| compound | space group | method | result | lab value |
|---|---|---|---|---|
| La2Sn2O7 | C2/m | HSE06 | computed least direct gap 4.70 eV | La2Sn2O7 (cubic, Fd-3m): optical gap 3.93 eV (hydrothermal powder, 13 nm crystallites, from absorption edge, UV-vis diffuse reflectance) |
| SnIn2ZnAs4 | I-42m, no. 121 | r²SCAN+rVV10 | computed least direct gap 0.21 eV; computed band gap with spin-orbit coupling 0.11 eV | - |